Formula & Space group & Method & K$_0$ [GPa] \\
\hline
V$_2$CSn & R$\bar{3}$m & SevenNet-0 (machine-learned potential) & 174 \\
MgRuIrSn & F$\bar{4}$3m & PBEsol & 188 \\
Hf$_2$Ir & I4/mmm & PET-MAD-S 1.6 (machine-learned potential) & 141 \\
MgScPdCu & F$\bar{4}$3m & PBEsol & 101 \\
BaMgCu & P$\bar{6}$m2 & PBEsol & 27 \\
Na$_2$SrSiO$_4$ & I$\bar{4}$2m & SevenNet-l3i5 (machine-learned potential) & 68 \\
ordered Cd$_{0.8}$Hg$_{0.2}$Te & I$\bar{4}$m2 & Stillinger-Weber (force field) & 43 \\
La$_2$Se$_2$HF & P$\bar{6}$m2 & SevenNet-l3i5 (machine-learned potential) & 74 \\
Cu$_2$HfBr$_6$ & R$\bar{3}$ & PBEsol & 18 \\
AuCuGa$_2$Te$_3$Se & Cm & PET-MAD-S 1.6+D3(BJ) (machine-learned potential) & 58 \\
Ag3Al5 & P-6m2 & EAM (force field) & 101 \\
BaLu$_2$Se$_3$ & P$\bar{3}$m1 & r2SCAN & 67 \\